MgRhPdCu (F-43m); DFT (r2SCAN); colour CIELAB (L*): 82; colour CIELAB (a*): 0.00; colour CIELAB (b*): 2; colour CIELAB (C*): 2
Zr5P2S4 (R-3m); r2SCAN+rVV10; colour CIELAB (L*): 80; colour CIELAB (a*): 0.00; colour CIELAB (b*): 16; colour CIELAB (C*): 16
ScNiC (P42/mmc); DFT (r2SCAN); colour CIELAB (L*): 73; colour CIELAB (a*): 1; colour CIELAB (b*): 1; colour CIELAB (C*): 2
Zr5NiPb3 (P63/mcm); DFT (r2SCAN); colour CIELAB (L*): 75; colour CIELAB (a*): -3; colour CIELAB (b*): 1; colour CIELAB (C*): 3